## RbCdIrBr4Cl2 (C2), +2.4% biaxial strain in the (100) plane
HSE06 hybrid DFT results
calculated VBM–CBM gap: 3.3 eV